With RPBE//rev-vdW-DF2, we obtain for the reaction Ti(CH3)Cl3* → Ti(CH2)Cl3* + H* on Al-terminated γ-TiAl(110) precovered with 3.7 CH3CH(CH2)CH3 per nm² (slab area 1.37 × 10⁻¹⁴ cm² per cell) (remark: the layer rearranges into a higher form than its reference, and a lower one may exist; the barrier may be too high, as the path starts above the reactants' lowest state; the surface itself rearranges; may include a further rebuilding of the surface; the reactant is unbound in this method, so this means little) an activation barrier relative to the adsorbed reactant of 0.50 eV.

Calculations on scission of surface-bound CCHC(CC)CC into surface-bound CCHCCC and C2 on the Al/Ru termination of RuAl(110) with RPBE//rev-vdW-DF2 yield an activation barrier relative to the adsorbed reactant of 1.16 eV.

Calculations on the reaction Al(hfac)I* → AlI* + hfac* on Al/Cu-terminated η2-CuAl(001) (axes b < c < a) (hfac: hexafluoroacetylacetonate) with r²SCAN+rVV10//rev-vdW-DF2 (remark: the same calculation in rev-vdW-DF2 missed its lab check; the barrier may be too low, as DFT didn't follow the whole path) yield an activation barrier relative to the adsorbed reactant of 1.97 eV.

Calculations on the reaction SiH3CH3* → CH3* + SiH3* on Si-terminated CoSi2(111) precovered with 3.4 acac per nm² (1.49 nm² cell, acac: acetylacetonate) with optB88-vdW//rev-vdW-DF2 (remark: the same calculation in rev-vdW-DF2 missed its lab check on clean surfaces' barriers; the surface itself rearranges; the layer has a lower arrangement that the search missed; the layer rearranges into a higher form than its reference, and a lower one may exist; the barrier may be too low, as DFT didn't follow the whole path; the reactant is unbound in this method, so this means little) yield an activation barrier relative to the adsorbed reactant of 1.69 eV.

Calculations on the reaction Si3H8* → SiH3SiH2* + SiH3* on Si-terminated PtSi(011) (axes b < a < c) precovered with 15.8 Si per nm² (slab area 1.58 × 10⁻¹⁴ cm² per cell) with RPBE//rev-vdW-DF2 (remark: the search may have missed a lower arrangement of the layer; the reactant is unbound in this method, so this means little) yield an activation barrier relative to the adsorbed reactant of 1.15 eV.

With RPBE//rev-vdW-DF2, we obtain for the reaction Cu(CH3)* → Cu* + CH3* on Al/Cu-terminated θ-CuAl2(101) an activation barrier relative to the adsorbed reactant of 0.00 eV.

With r²SCAN+rVV10//rev-vdW-DF2, we obtain for the reaction NHN* → N2* + H* on Pt(111) (remark: the same calculation in rev-vdW-DF2 missed its lab check; the saddle is mainly another motion than the bond's breaking) an activation barrier relative to the adsorbed reactant of 0.88 eV.

Calculations on the reaction Mo(cyclo[CCHCHCHCH])(Cp)* → Mo(Cp)* + cyclo[CCHCHCHCH]* on Mo/N-terminated β-Mo2N(001) with RPBE//rev-vdW-DF2 (remark: an adsorbate's ring lies on the surface, and has nearly left its metal; the saddle has no imaginary mode on a rigid slab; the barrier may be too low, as DFT didn't follow the whole path; the barrier may be far too high, as the path may not begin at the reactant's lowest pose) yield an activation barrier relative to the adsorbed reactant of 1.08 eV.